DFT results

LaBe3N3 (Pm-3n) / DFT-r2SCAN / calculated E<sub>g</sub>^dir 2.34 eV
trigonal Ga1 In1 Se3 (P31c), (10-12) facet / r2SCAN+rVV10 / surface energy 0.52 J/m²